Calculated properties

crystal & space group & functional & result \\
\hline
K$_{2}$RuOF$_{4}$ & Pbam & DFT-HSE06 & calculated E$_{g}$^dir 2.68 eV \\
C$_{3}$H$_{4}$N$_{6}$O$_{2}$ & P2$_{1}$/c & DFT-HSE06 & calculated E$_{g}$^dir 4.59 eV; calculated band-gap energy (incl. SOC) 4.59 eV \\
VCl$_{2}$·2H$_{2}$O & C2/m & DFT-HSE06 & calculated E$_{g}$^dir 4.22 eV \\
SrCaSi & F$\bar{4}$3m & DFT-HSE06 & calculated E$_{g}$^dir 0.91 eV; calculated band-gap energy (incl. SOC) 0.89 eV \\
ZnNa$_{2}$B$_{2}$O$_{5}$ & C2/c & DFT-HSE06 & calculated E$_{g}$^dir 5.35 eV; calculated band-gap energy (incl. SOC) 5.34 eV \\
Cs$_{4}$Th$_{2}$(P$_{2}$S$_{6}$)$_{3}$ & P$\bar{1}$ & DFT-HSE06 & calculated E$_{g}$^dir 3.55 eV; calculated band-gap energy (incl. SOC) 3.52 eV; calculated minimum direct band gap with spin-orbit coupling 3.56 eV \\
NaBaScBr$_{6}$ & P$\bar{3}$1c & DFT-HSE06 & calculated E$_{g}$^dir 4.74 eV; calculated band-gap energy (incl. SOC) 4.62 eV \\
CsAgSnBr$_{6}$ & P312 & DFT-HSE06 & calculated E$_{g}$^dir 2.37 eV; calculated band-gap energy (incl. SOC) 2.30 eV; calculated minimum direct band gap with spin-orbit coupling 2.32 eV \\
SrIn$_{2}$F$_{6}$ & C2/c & DFT-HSE06 & calculated E$_{g}$^dir 3.90 eV; calculated band-gap energy (incl. SOC) 3.85 eV \\
CuGaTiSe3 & Cmcm & DFT-HSE06 & calculated E$_{g}$^dir 0.28 eV; calculated band-gap energy (incl. SOC) 0.22 eV; calculated minimum direct band gap with spin-orbit coupling 0.27 eV \\
YInSe$_{3}$ & R3m & DFT-HSE06 & calculated E$_{g}$^dir 1.47 eV; calculated band-gap energy (incl. SOC) 1.32 eV; calculated minimum direct band gap with spin-orbit coupling 1.32 eV \\
Sr$_{3}$H$_{5}$Cl & Cmcm & DFT-HSE06 & calculated E$_{g}$^dir 3.35 eV; calculated band-gap energy (incl. SOC) 3.22 eV \\
RuBrCl$_{5}$ & C2/c & DFT-HSE06 & calculated E$_{g}$^dir 1.93 eV \\
MnCrI$_{4}$ & C2/m & r2SCAN+U+rVV10 & calculated E$_{g}$^dir 0.51 eV; calculated band-gap energy (incl. SOC) 0.35 eV \\
RbLiReCl$_{6}$ & P$\bar{3}$1c & DFT-HSE06 & calculated E$_{g}$^dir 3.12 eV \\
FrKH$_{4}$ & P1 & DFT-r2SCAN & calculated E$_{g}$^dir 3.33 eV; calculated band-gap energy (incl. SOC) 3.17 eV; calculated minimum direct band gap with spin-orbit coupling 3.31 eV \\
ZnSb$_{2}$ & P4$_{3}$2$_{1}$2 & DFT-HSE06 & calculated E$_{g}$^dir 1.42 eV; calculated band-gap energy (incl. SOC) 1.23 eV; calculated minimum direct band gap with spin-orbit coupling 1.30 eV \\
TlPd(SO$_{4}$)$_{2}$ & P$\bar{1}$ & DFT-HSE06 & calculated E$_{g}$^dir 2.39 eV \\
CsBiSnSe$_{4}$ & P2$_{1}$/m & r2SCAN+rVV10 & calculated E$_{g}$^dir 1.60 eV; calculated band-gap energy (incl. SOC) 1.33 eV \\
K$_{3}$YSb$_{2}$Te$_{6}$ & C2/m & DFT-HSE06 & calculated E$_{g}$^dir 2.05 eV; calculated band-gap energy (incl. SOC) 1.72 eV; calculated minimum direct band gap with spin-orbit coupling 1.91 eV \\
FeWO$_{4}$Cl & P4/nmm & DFT-HSE06 & calculated E$_{g}$^dir 3.65 eV; calculated band-gap energy (incl. SOC) 3.58 eV \\
CdMn$_{2}$SnO$_{6}$ & R3 & DFT-HSE06 & calculated E$_{g}$^dir 1.84 eV; calculated band-gap energy (incl. SOC) 1.61 eV \\
MgMnO(PO$_{4}$) & Cc & DFT-HSE06 & calculated E$_{g}$^dir 2.99 eV \\
Ba$_{2}$CeThO$_{6}$ & P2$_{1}$/c & DFT-HSE06 & calculated E$_{g}$^dir 4.10 eV; calculated band-gap energy (incl. SOC) 3.67 eV; calculated minimum direct band gap with spin-orbit coupling 3.70 eV \\